Simulation summary

| Compound | System | Method | Remark | Result |
|---|---|---|---|---|
| single gas-phase pair of neutral Re and Au atoms | lowest state found, E(AB) − E(A) − E(B) | scalar-relativistic LDA | not checked against measurements; lacks spin-orbit coupling, which matters here | two-body interaction energy at 1.1 Å separation 194.1 eV; two-body interaction energy at 1.2 Å separation 120.6 eV; two-body interaction energy at 1.3 Å separation 75.36 eV; two-body interaction energy at 1.4 Å separation 46.93 eV; two-body interaction energy at 1.5 Å separation 29.11 eV; two-body interaction energy at 1.6 Å separation 17.85 eV |
| single gas-phase pair of neutral Ag and Cs atoms | lowest state found, E(AB) − E(A) − E(B) | scalar-relativistic MP2 | not checked against measurements | two-body interaction energy at 0.45 Å separation 4756.1 eV; two-body interaction energy at 0.5 Å separation 3524.9 eV; two-body interaction energy at 0.6 Å separation 1992.0 eV; two-body interaction energy at 0.7 Å separation 1163.9 eV; two-body interaction energy at 0.8 Å separation 726.5 eV; two-body interaction energy at 0.9 Å separation 462.4 eV |
| single gas-phase pair of neutral Na and Mn atoms | lowest state found, E(AB) − E(A) − E(B) | scalar-relativistic Hartree-Fock | not checked against measurements | two-body interaction energy at 1.6 Å separation 7.507 eV; two-body interaction energy at 1.8 Å separation 4.652 eV; two-body interaction energy at 2 Å separation 2.947 eV; two-body interaction energy at 2.2 Å separation 1.828 eV; two-body interaction energy at 2.4 Å separation 1.081 eV; two-body interaction energy at 2.6 Å separation 0.599 eV |
| an isolated pair of neutral Zr and Lu atoms | lowest electronic state found, relative to the separate atoms | scalar-relativistic r²SCAN | not checked against measurements; r2SCAN's free Zr atom has a configuration that isn't the lowest in CCSD(T) | two-body interaction energy at 1.1 Å separation 133.3 eV; two-body interaction energy at 1.2 Å separation 84.27 eV; two-body interaction energy at 1.3 Å separation 53.66 eV; two-body interaction energy at 1.4 Å separation 34.27 eV; two-body interaction energy at 1.5 Å separation 21.56 eV; two-body interaction energy at 1.6 Å separation 13.30 eV |
| single gas-phase pair of neutral O and W atoms | lowest state found, E(AB) − E(A) − E(B) | scalar-relativistic ωB97M-V | not checked against measurements; lacks spin-orbit coupling, which matters here | two-body interaction energy at 0.8 Å separation 145.0 eV; two-body interaction energy at 0.9 Å separation 80.72 eV; two-body interaction energy at 1 Å separation 43.88 eV; two-body interaction energy at 1.1 Å separation 21.83 eV; two-body interaction energy at 1.2 Å separation 8.530 eV; two-body interaction energy at 1.3 Å separation 0.585 eV |
| single gas-phase pair of neutral Ba and Au atoms | lowest state found, E(AB) − E(A) − E(B) | scalar-relativistic PBE0 | not checked against measurements | two-body interaction energy at 0.9 Å separation 563.4 eV; two-body interaction energy at 1 Å separation 352.4 eV; two-body interaction energy at 1.1 Å separation 222.1 eV; two-body interaction energy at 1.2 Å separation 141.5 eV; two-body interaction energy at 1.3 Å separation 91.09 eV; two-body interaction energy at 1.4 Å separation 58.95 eV |
| an isolated pair of neutral Na and Tc atoms | lowest electronic state found, relative to the separate atoms | scalar-relativistic r²SCAN | not checked against measurements; r2SCAN's free Tc atom has a configuration that isn't the lowest in CCSD(T) | two-body interaction energy at 2.4 Å separation -0.459 eV |
| single gas-phase pair of neutral Re and Pt atoms | lowest state found, E(AB) − E(A) − E(B) | scalar-relativistic CCSD(T) | not checked against measurements; lacks spin-orbit coupling, which matters here | two-body interaction energy at 1.1 Å separation 187.4 eV; two-body interaction energy at 1.2 Å separation 115.2 eV; two-body interaction energy at 1.3 Å separation 70.42 eV; two-body interaction energy at 1.4 Å separation 42.47 eV; two-body interaction energy at 1.5 Å separation 25.06 eV; two-body interaction energy at 1.6 Å separation 14.22 eV |
| single gas-phase pair of neutral Sc and Pb atoms | lowest state found, E(AB) − E(A) − E(B) | scalar-relativistic r²SCAN | not checked against measurements; lacks spin-orbit coupling, which matters here | two-body interaction energy at 1.6 Å separation 18.18 eV; two-body interaction energy at 1.8 Å separation 7.456 eV; two-body interaction energy at 2 Å separation 2.396 eV; two-body interaction energy at 2.2 Å separation 0.116 eV; two-body interaction energy at 2.4 Å separation -1.112 eV; two-body interaction energy at 2.6 Å separation -1.642 eV |
| Ir–Ir pair (neutral atoms, isolated) | lowest state found, E(AB) − E(A) − E(B) | scalar-relativistic MP2 | not checked against measurements; lacks spin-orbit coupling, which matters here; far from CCSD(T), as second order isn't enough | two-body interaction energy at 1.6 Å separation 8.905 eV; two-body interaction energy at 1.8 Å separation -1.447 eV |
| single gas-phase pair of neutral Mg and Ga atoms | lowest state found, E(AB) − E(A) − E(B) | scalar-relativistic Hartree-Fock | not checked against measurements | two-body interaction energy at 0.5 Å separation 743.2 eV; two-body interaction energy at 0.6 Å separation 436.6 eV; two-body interaction energy at 0.7 Å separation 266.8 eV; two-body interaction energy at 0.8 Å separation 158.8 eV; two-body interaction energy at 0.9 Å separation 96.48 eV; two-body interaction energy at 1 Å separation 61.03 eV |
| single gas-phase pair of neutral F and Ar atoms | lowest state found, E(AB) − E(A) − E(B) | scalar-relativistic CCSD(T) | not checked against measurements | two-body interaction energy at 1.4 Å separation 6.271 eV; two-body interaction energy at 1.5 Å separation 4.255 eV; two-body interaction energy at 1.6 Å separation 2.841 eV; two-body interaction energy at 1.8 Å separation 1.232 eV; two-body interaction energy at 2 Å separation 0.524 eV; two-body interaction energy at 2.2 Å separation 0.213 eV |
| single gas-phase pair of neutral Li and Te atoms | lowest state found, E(AB) − E(A) − E(B) | scalar-relativistic PBE0 | not checked against measurements | two-body interaction energy at 0.1 Å separation 10378.1 eV; two-body interaction energy at 0.125 Å separation 7169.8 eV; two-body interaction energy at 0.15 Å separation 5239.8 eV; two-body interaction energy at 0.2 Å separation 3120.0 eV; two-body interaction energy at 0.25 Å separation 1991.0 eV; two-body interaction energy at 0.3 Å separation 1320.8 eV |
| single gas-phase pair of neutral C and N atoms | lowest state found, E(AB) − E(A) − E(B) | scalar-relativistic PBE0 | not checked against measurements | two-body interaction energy at 0.6 Å separation 67.46 eV; two-body interaction energy at 0.7 Å separation 30.09 eV; two-body interaction energy at 0.8 Å separation 9.775 eV; two-body interaction energy at 0.9 Å separation -0.724 eV; two-body interaction energy at 1 Å separation -5.676 eV |
| an isolated pair of neutral Rb and Sr atoms | lowest electronic state found, relative to the separate atoms | scalar-relativistic MP2 | not checked against measurements | two-body interaction energy at 0.8 Å separation 450.5 eV; two-body interaction energy at 0.9 Å separation 300.7 eV; two-body interaction energy at 1 Å separation 205.6 eV; two-body interaction energy at 1.1 Å separation 143.3 eV; two-body interaction energy at 1.2 Å separation 101.8 eV; two-body interaction energy at 1.3 Å separation 72.62 eV |
| single gas-phase pair of neutral Co and W atoms | lowest state found, E(AB) − E(A) − E(B) | scalar-relativistic CCSD(T) | not checked against measurements; lacks spin-orbit coupling, which matters here | two-body interaction energy at 1.6 Å separation 2.486 eV; two-body interaction energy at 1.8 Å separation -0.537 eV |